Calculated properties

We ran transition-state theory on rev-vdW-DF2//r2SCAN+rVV10 on tricarbonyl(2,3-dimethylbutadiene)ruthenium adsorbed on hydrogen-terminated silicon (110) surface with one H atom on each topmost Si (1.25 nm² periodic slab, gas held at 10 Pa) (remark: not checked against measurements) and found that its log10(equilibrium coverage) of the molecularly adsorbed species at 250 °C, as a fraction of sites and with reactions neglected is -10.4.